With DD-PBE0 on HSE06 geometries, we obtain for Hf on Al's site next to a vacancy of Al in wurtzite AlN (P63mc) (charge 0, spin 1, about Cs symmetry, nucleus: Al with 4 N at 1.87 to 1.89 Å, 1.87 Å from the atom with the most spin, mean of 2 alike, the higher in isotropic coupling's size of 2 such) (remark: the isotropic part lacks core polarization) an isotropic component of the aluminum-27 hyperfine interaction of -14.8 MHz and a ²⁷Al anisotropic hyperfine constant b (A∥ = a + 2b) of 0.56 MHz.
With HSE, we obtain for Se_Si-O_i in silicon-I (charge +1, spin 1/2, about Cs symmetry, nucleus: Si with 3 Si at 2.33 to 2.35 Å and 1 Se at 2.59 Å, with the most spin, mean of 2 alike) (remark: probably depends on the cell's size; the isotropic part lacks core polarization) a Si-29 contact hyperfine constant of -52.7 MHz and an anisotropic ²⁹Si hyperfine constant b (A∥ = a + 2b) of -17.8 MHz.
With RPBE ΔSCF on r2SCAN+rVV10 geometries, we obtain for a surface Mo atom (bonded to O and 10 Mo, and to Cl of the adsorbate; 1.1 Å below the adsorbate-free surface's top heavy atom) beside intact adsorbed MoOCl4 on O-covered Mo(110) (0.50 ML, threefold sites, 2×1) (coverage 0.89 per nm²) (remark: its lab check passed, but had no case like this; partly dissociated, with a bond stretched by over 18%; at best metastable, as a reacted form is lower) a Mo 3d5/2 binding energy (referenced to the Fermi level, calibrated to one measured line) of 228.16 eV and an E_B(Mo 3d5/2) − E_B(substrate Mo 3d5/2) of 0.26 eV.
With r²SCAN, we obtain for a Ga atom (bonded to 5 O at 1.85 to 2.10 Å) in amorphous indium gallium zinc oxide with an atomic ratio of In:Ga:Zn = 1:2:1 (defect-free, quenched sample 7) (remark: such values missed their lab check; a learned potential made the glass) a ⁷¹Ga C_Q of -11.3 MHz and a η_Q of 0.83.
Calculations on a C atom (bonded to 3 H and O) of intact adsorbed MeOH on chlorinated monoclinic HfO2(-111), with 2.3 terminal Cl and 6.9 bridging Cl per nm² (coverage 0.76 per nm²) with HSE06 ΔSCF on r2SCAN+rVV10 geometries (remark: its lab check passed, but had no case like this) yield a C 1s BE (vs. E_vac of the adsorbate-free surface, one-point calibration to experiment) of 292.37 eV.
Calculations on the aqueous conversion of [WO(C2O4)3]²⁻ (pentagonal bipyramidal, singlet, ligand bound by 6 carboxyl O) to [WO(C2HO4)(C2O4)2(OH)]²⁻ (pentagonal bipyramidal, singlet, ligand bound by 5 carboxyl O, protonated at carboxyl O) (balanced by liquid water; ligand, in any protonation state: oxalate) with r2SCAN-D4/SMD//B3LYP-D4 with no outer waters (remark: not checked against measurements) yield a change in standard Gibbs free energy at 25 °C of 25.5 kJ/mol.
Calculations on Ca/Ti co-substituted AlN in the layered hexagonal phase, kept flat, with cation-site fractions of 16.7% and 16.7%, respectively (clamped to the wurtzite phase's (0001) plane at -2% biaxial strain, one quasi-random Al32Ca8Ti8N48 cell) with r2SCAN+rVV10 yield an effective coordination number (ECN) of N of 3.1 and a mean bond length of nitrogen atoms of 1.838 Å.
With PBEsol on r2SCAN geometries, we obtain for Cd_Ta in ditantalum nitride (P-31m) (remark: not checked against measurements) a dissolution energy of Cd with elemental bulk Cd and Ta as reference states of 3.34 eV.
With optB88-vdW//rev-vdW-DF2, we obtain for dissociation of adsorbed Ta(CH3)3Cl2 into Ta(CH2)(CH3)2Cl2* and H* on Si-terminated TaSi2(10-12) bearing 3.9 N(CH3)2 per nm² (1.53 nm² cell) (remark: the same calculation in rev-vdW-DF2 missed its lab check on clean surfaces' barriers; the surface itself rearranges; the layer rearranges into a higher form than its reference, and a lower one may exist; getting through the layer probably has a higher barrier) an energy barrier for the surface reaction from the adsorbed initial state of 1.93 eV and an apparent activation barrier, referenced to the gas-phase reactant of 1.25 eV.
With r²SCAN, we obtain for Ta substituting for Si at the coincidence interface of Si-terminated CoSi2(111) with Ta-terminated WC-type TaN(0001) (substituting for Si 2.4 Å from the interface plane, one solute atom per 0.86 nm², matched at 7:12 surface cells, rotated by 10.9°, TaN strained by -2.2% and -2.2%) (remark: not checked against measurements; an idealized interface, with no sites tried inside the TaN) a bulk-to-segregation-site energy difference for the solute, substitutional in bulk CoSi2 as reference (negative = exothermic segregation) of -0.54 eV.
With r2SCAN+rVV10, we obtain for the reaction O(surface) + 2 HCl(g) → 2 Cl(surface) + H2O(g) on SrTiO3(001) (tetragonal, TiO2-terminated), starting from the bare surface, with 5.0 O per square nanometre exchanged for 2 Cl apiece (1.21 nm² cell) (remark: not checked against measurements; a rebuilt layer, which a real surface needn't reach) a mean reaction energy between zero coverage and this coverage of -1.55 eV and an average ΔE of reaction over the coverage range from 2.5 per nm² to the present coverage of -1.19 eV.
With transition-state theory on r2SCAN+rVV10, we obtain for one Kr atom in H12Si108 model of a-Si:H with 10% H (at one cell's bottleneck, in a ring of 11 Si atoms, centred 0.69 Å from the nearest atom of the undisturbed glass, closest contact Kr to H 2.38 Å) (remark: not checked against measurements; a learned potential made the glass; uncertain by an order of magnitude or more; a real film may be far more permeable) a log₁₀[P/(mol m⁻¹ s⁻¹ Pa⁻¹)] (that cell, dilute gas, 25 °C) of -77.4, a log₁₀[P/(mol m⁻¹ s⁻¹ Pa⁻¹)] (that cell, dilute gas, 200 °C) of -54.1 and a log₁₀[P/(mol m⁻¹ s⁻¹ Pa⁻¹)] (that cell, dilute gas, 400 °C) of -42.4.
Calculations on the gas-phase protolysis Ni(EtCp)2 + N2H4 → Ni(NH2NH)(EtCp) + EtCpH (EtCpH: 1-ethylcyclopentadiene) with PW6B95-D3(BJ)//ωB97X-D3(BJ) (remark: the same calculation in ωB97M-V missed its lab check on activation energies) yield a 298 K activation enthalpy for the triplet channel measured from the separated-reactant asymptote of 129.2 kJ/mol.
Calculations on gaseous CoCp(C2Me2)⁺ (quartet, cation of: (2-butyne)(cyclopentadienyl)cobalt) with B2GP-PLYP-D3(BJ)//ωB97X-D3(BJ) (remark: the doublet is spin-contaminated, so the true gap may differ much) yield an electronic energy of the doublet relative to the quartet of 0.45 eV.
With HSE, we obtain for Rh_Si in 4H-silicon carbide (P63mc) (4H polytype, charge 0, spin 1/2, on the hexagonal site of Si, about Cs symmetry) a summed spin population Σρ(C) of 0.42 electrons, a summed spin population Σρ(Rh) of 0.42 electrons and a summed spin population Σρ(Si) of 0.16 electrons.
Calculations on the metathesis reaction HfH2Cl2 + SiH4 → HfH3Cl + SiH3Cl in the gas phase with transition-state theory with Eckart tunneling on r2SCAN-D4//ωB97X-D3(BJ) (remark: not checked against measurements) yield a log₁₀ of the second-order rate constant (cm³ molecule⁻¹ s⁻¹) in the infinite-pressure limit at 100 °C of -28.5, a log₁₀ of the second-order rate constant (cm³ molecule⁻¹ s⁻¹) in the infinite-pressure limit at 200 °C of -25.1, a log₁₀ of the second-order rate constant (cm³ molecule⁻¹ s⁻¹) in the infinite-pressure limit at 300 °C of -23.0 and a log₁₀ of the second-order rate constant (cm³ molecule⁻¹ s⁻¹) in the infinite-pressure limit at 400 °C of -21.6.
With CCSD(T)//ωB97X-D3(BJ), we obtain for the gas-phase dissociative electron attachment e⁻ + Te(NHMe)(NEtMe) → Te(NEtMe) + NHMe⁻ (remark: not checked against measurements) a thermodynamic threshold (T = 0 K) of 1.61 eV.
Calculations on an O atom (neighbours Ga at 1.89 Å (which has 3 O), Ga at 1.90 Å (4 O), Zn at 1.95 Å (4 O); 3.06 Å from the defect) at an O vacancy with one H 3.2 Å away (charge 0; as H on metal; the missing O was bonded to 2 Ga and 1 Zn; the metals nearest to the vacant site are Ga at 1.6 Å, Zn at 1.7 Å, Zn at 2.6 Å, Ga at 3.1 Å and Ga at 3.2 Å) in amorphous GaZnO_x (Ga/Zn = 1/1) with HSE06 on r2SCAN geometries (remark: a learned potential made the glass; this form is never the stable one in HSE06) yield a s-projected atomic spin population (PAW sphere) of 0.005 electrons and a n_p↑ − n_p↓ within the atomic PAW sphere of 0.048 electrons.
Calculations on a C atom (bonded to F and 2 C) of intact adsorbed hexafluorobutadiene on clean, distorted cubic TaN(100) surface (coverage 0.65 per nm²) with r2SCAN ΔSCF on r2SCAN+rVV10 geometries (remark: its lab check passed, but had no case like this; the thin slab distorts; the surface is metastable, as it has a lower form; the slab is probably too thin, so it may be 0.4 eV off; at best metastable, as a reacted form is lower) yield a C 1s binding energy (referenced to the Fermi level, calibrated to one measured line) of 286.86 eV.
Calculations on an ordered monolayer of the thiol C11H22S (R-SH → RS* + H*, R = undec-10-enyl, H* on a surface anion) on clean monoclinic ZrO2(-111) (4.51 molecules per nm², 2 per cell) with r2SCAN+rVV10 on rev-vdW-DF2 geometries (remark: this kind of calculation missed its lab check; such changes were mostly too negative; protons moved, so the layer isn't quite the equation's product) yield a work function change upon coating (vacuum level shift, no band bending) of -0.29 eV.
Calculations on the aqueous Sc(OH)F(H2O)-OSc(OH)2(H2O) + H2O2 reaction (Sc–O cleaved, etchant O–O bond preserved, Sc2O3 cluster model) (3 further explicit waters, etchant at 1 mol/L, a path on which the metal first binds the new group) with r2SCAN-D4/SMD//B3LYP-D4 (remark: this method missed its lab check; includes the metal's uptake of water; the metal may hold too few waters; forms with a further bridge, which can be much lower, were left out) yield a Gibbs energy change ΔG for forming the prereaction complex from the separated reactants at 25 °C of -80.1 kJ/mol, a G(TS1) − G(separated reactants) for Sc–O formation at 25 °C of -55.6 kJ/mol, a relative free energy ΔG of IM1 at 25 °C (bond still intact, new ligand other than water at the metal centre, separated reactants taken as zero) of -88.8 kJ/mol, a ΔG of the second intermediate vs. separated reactants (bond intact, new ligand other than H2O on the metal, 25 °C) of -95.2 kJ/mol, a ΔG‡ for Sc-O bond cleavage via TS3 measured from the separated reactants at 25 °C of -63.7 kJ/mol and a Gibbs free energy change from the separated reactants to the product complex at 25 °C of -77.5 kJ/mol.
With r2SCAN+rVV10, we obtain for a surface Rh atom (bonded to H and 9 Rh, and to N of the adsorbate; 0.2 Å above the adsorbate-free surface's top heavy atom) beside the adsorbed product of the step NH3 → NH2* + H* (NH3 dissociates at a bond to H) on bare Rh(111) surface (coverage 1.01 per nm²) (remark: the product may have lower forms) a length of the Rh–H bond of 1.83 Å, a shortest Rh–Rh bond length of 2.63 Å, a length of the longest rhodium–rhodium bond of 2.79 Å and an interatomic distance of the Rh-N bond (substrate to adsorbate) of 2.06 Å.
Calculations on the reaction Se-Se + CH3OH → Se-OCH3 + H-Se of one molecule with one Se-Se bond in amorphous-phase GeSe2 (lowest found in a search over such bonds) with r2SCAN on r2SCAN+rVV10 geometries (remark: the same calculation in r2SCAN+rVV10 missed its lab check on reaction energies; a learned potential made the glass) yield a ΔE_r with respect to the isolated gas molecule and the empty glass host (exothermic if < 0) of 1.01 eV.
Calculations on grain-boundary diffusion of O along the Σ11 (113)[1-10] symmetric tilt boundary of fcc Ir with r²SCAN (remark: this method missed its lab check) yield a [1-10] diffusion activation energy, migration plus any defect formation of 1.94 eV, a [33-2] diffusion activation energy, migration plus any defect formation of 2.44 eV, a minimum activation energy over directions, referenced to bulk diffusion of -0.92 eV and a Q_gb − Q_v + E_seg (minimum over directions, E_seg < 0 for segregation) of -1.53 eV.
Calculations on the band of the antisymmetric Si-C stretch of CH3 bonded to Si (mixed with the Al-O stretch of OH bonded to two Al; rock of CH3 bonded to Si; 2 modes per cell) at the reacting site before the step O-SiMe3* + AlMe3 → O-AlMe2* + SiMe4 (earlier: SiMe3(NMe2) binds at O-H and loses NMe2 as HNMe2) on hydroxylated α-Al2O3(0001), with 15.3 bridging OH per nm² (1.4 nm² cell) with rev-vdW-DF2 (remark: such values missed their lab check in r2SCAN+rVV10) yield a mean harmonic wavenumber weighted by IR intensity of 648 cm^-1.
With DD-PBE0 on HSE06 geometries, we obtain for Al_La-Y_La in A-lanthana (charge -1, spin 1/2, about Cs symmetry, nucleus: La with 7 O at 2.36 to 2.72 Å, 6.96 Å from the atom with the most spin) (remark: the isotropic part lacks core polarization) a ¹³⁹La Fermi contact hyperfine coupling of 12.5 MHz and an anisotropic ¹³⁹La hyperfine coupling constant b (A∥ = a + 2b) of -0.29 MHz.
Calculations on the formation of BCl2SiHCl2 from BCl3 and SiHCl via gas-phase insertion with ωB97X-D3(BJ) yield a net atomic charge of B in the product from Hirshfeld population analysis of 0.06 e and a net atomic charge of Si in the product from Hirshfeld population analysis of 0.27 e.
Calculations on an As vacancy with added S near the interface of Al2O3 on cation-terminated In0.5Ga0.5As(001) (2.0 Å into the In0.5Ga0.5As from interface 1, the upper cation-terminated (001) face of In0.5Ga0.5As against Al2O3) with HISS (remark: one site in one model; shallow levels aren't counted) yield a q (E_VBM ≤ E_F ≤ E_CBM, In0.5Ga0.5As) of 1 e.
With RPBE//rev-vdW-DF2, we obtain for the reaction Zr(CH3CH(CH2)CH3)CpCl2* + H* → ZrCpCl2* + CH3CH(CH3)CH3* on Al-terminated D023-ZrAl3(110) an E_TS − E_IS, with the reactants adsorbed separately as the initial state of 0.37 eV.
With GGA-PBEsol, we obtain for vacancy-compensated Na-doped ZrO2 (monoclinic, P21/c) with 6.25% Na on cation sites and 4.69% vacancies on O sites (stress-free, one quasi-random Zr30Na2O61 cell) a ⟨ε^S⟩, static relative permittivity of 19.7, a lowest eigenvalue of the clamped static dielectric tensor of 16.9, an intermediate principal static dielectric constant at constant strain of 20.7 and a largest eigenvalue of the static dielectric tensor at fixed strain of 21.6.
Calculations on the O atom (of those within 4 Å) whose 1s level changes most at an O vacancy (charge 0) in amorphous InGaO_x (In/Ga = 1/2) with HSE06 ΔSCF on r2SCAN geometries (remark: not checked against measurements; a learned potential made the glass; some sites may ionize in a larger cell; some sites include a lasting rearrangement of the glass) yield a ΔE_B(O 1s) averaged over the 3 sites with a first coordination shell of 2 In and 2 Ga, measured from the mean O value in the film without defects of 0.00 eV and a ΔE_B(O 1s) averaged over the 14 sites with a first coordination shell of 1 In and 2 Ga, measured from the mean O value in the film without defects of 0.03 eV.
Calculations on a lone Cr ad-atom on Pd(100) with RPBE (remark: the same calculation in r2SCAN+rVV10 missed its lab check on metal adatoms; the slab's magnetism may be an artefact) yield an adatom adsorption energy E_ads (gas-phase atom as zero, negative if bound) of -3.052 eV.